Calculated properties

the Σ13 (510)[001] symmetric tilt grain boundary in diamond-cubic Si by hybrid DFT (HSE06) (remark: from thin grains and few k-points, so it can be tenths of an eV off; a lower structure may exist) -> calculated band gap Eg 1.44 eV, highest occupied level relative to the bulk VBM -0.26 eV, lowest empty level relative to the bulk CBM 0.04 eV